Computed values

C30H18CuN2O8Re2S10 (P-1, triclinic); r2SCAN+rVV10; electrons per atom (filled shells, N 2p) 3.5; band centre from the valence band top (filled shells, N 2p) -6.41 eV; electrons per atom (filled shells, H 1s) 0.7; band centre from the valence band top (filled shells, H 1s) -7.45 eV; electrons per atom (filled shells, Cu 3d) 9.7; band centre from the valence band top (filled shells, Cu 3d) -1.44 eV